Computed values

Crystal & Symmetry & System & Functional & Remark & Surface energy [J/m2] \\
\hline
IrRhCoCu & P3m1 & (11-20) surface, 5.3 Å film & optB88-vdW & doubtful: it includes the strain energy of another functional's geometry & 2.87 \\
BaHOCl & Pnma & (010) surface, 9.5 Å film & r2SCAN meta-GGA & - & 0.29 \\
marcasite-type OsTe$_{2}$ (010) surface & - & slab thickness = 16.0 Å & r2SCAN+rVV10 & doubtful: it includes the strain energy of another functional's geometry & 1.38 \\
NaYTl2Cl6 & R-3 & (10-10) surface, 8.7 Å film & HSE06 hybrid DFT & - & 0.24 \\
HfNiSi$_{3}$ (100) surface & Cmmm, #65 & slab thickness = 7.7 Å & optPBE-vdW & doubtful: it includes the strain energy of another functional's geometry & 1.38 \\
MnBiS2Cl & Pnma & (010) surface, 7.7 Å film & r2SCAN meta-GGA & not the ground state & 0.39 \\
Mo$_{3}$Ag (010) surface & Cmmm, #65 & slab thickness = 8.7 Å & DFT (PBEsol) & - & 2.35 \\
SrPd$_{2}$Ga (10$\bar{1}$0) surface & P6$_{3}$/mmc, #194 & slab thickness = 7.5 Å & DFT (PBEsol) & - & 1.27 \\
HfCrP (10$\bar{1}$0) surface & P$\bar{6}$2m, #189 & slab thickness = 17.0 Å & DFT (PBEsol) & - & 2.63 \\
InGa$_{3}$N$_{3}$As (010) surface & Cm, #8 & slab thickness = 7.0 Å & optB88-vdW & doubtful: it includes the strain energy of another functional's geometry & 0.60 \\
VMo$_{3}$ (010) surface & Immm, #71 & slab thickness = 6.5 Å & N12 & doubtful: it includes the strain energy of another functional's geometry & 3.23 \\
SrCaPtAu (110) surface & F$\bar{4}$3m, #216 & slab thickness = 7.6 Å & DFT (PBEsol) & - & 0.69 \\